{"compound": "TaNbTiSnS8", "space_group": "#2", "method": "rVV10", "density of states within about 0.4 eV of the Fermi level [states/eV per atom]": 0.421, "shear modulus (Hill average) [GPa]": 24.91, "Young's modulus (Hill average) [GPa]": 61.07, "highest zone-centre vibration of the computed cell [cm⁻¹]": 334.2, "Poisson's ratio (Hill average)": 0.226}
{"compound": "Y5AlSb6", "space_group": "R3", "method": "LAK", "density of states within about 0.4 eV of the Fermi level [states/eV per atom]": 0.155}
{"compound": "FeGe", "space_group": "Pm-3m", "method": "HSE06", "remark": "doubtful", "density of states within about 0.4 eV of the Fermi level [states/eV per atom]": 0.130}
{"compound": "TaNb2As5", "space_group": "Cmc21", "method": "PBEsol", "density of states within about 0.4 eV of the Fermi level [states/eV per atom]": 0.505}
{"compound": "NbCuAg", "space_group": "#194", "method": "r²SCAN-L", "density of states within about 0.4 eV of the Fermi level [states/eV per atom]": 0.386, "energy of mixing from NbCu2 and NbAg2 in the P6/mmm structure [meV/atom]": 37.94}
{"compound": "LaCu2Zn2", "space_group": "#69", "method": "optB88-vdW", "density of states within about 0.4 eV of the Fermi level [states/eV per atom]": 0.636}
{"compound": "Ta6CN5", "space_group": "#155", "method": "PBEsol", "density of states within about 0.4 eV of the Fermi level [states/eV per atom]": 0.314, "shear modulus (Hill average) [GPa]": 238.7, "Young's modulus (Hill average) [GPa]": 583.8, "elastic constant C11 [GPa]": 638.2, "elastic constant C12 [GPa]": 227.6, "elastic constant C13 [GPa]": 146.7}
{"compound": "Pt", "method": "HSEsol", "density of states within about 0.4 eV of the Fermi level [states/eV per atom]": 1.268}
{"compound": "Pt4Pd6LiCu", "space_group": "#139", "method": "BEEF-vdW", "density of states within about 0.4 eV of the Fermi level [states/eV per atom]": 1.386}
{"compound": "SrAl2PtPb", "space_group": "#42", "method": "HISS", "density of states within about 0.4 eV of the Fermi level [states/eV per atom]": 0.273}
{"compound": "InGa2N2As", "space_group": "#44", "method": "optB88-vdW", "density of states within about 0.4 eV of the Fermi level [states/eV per atom]": 0.129}
{"compound": "NbNiRhAl3", "space_group": "#139", "method": "PBEsol", "density of states within about 0.4 eV of the Fermi level [states/eV per atom]": 0.518, "shear modulus (Hill average) [GPa]": 63.03, "Young's modulus (Hill average) [GPa]": 168.8, "highest zone-centre vibration of the computed cell [cm⁻¹]": 361.1, "energy of mixing from NbNi2Al3 and NbRh2Al3 in the P4/mmm structure [meV/atom]": 32.27, "Poisson's ratio (Hill average)": 0.339}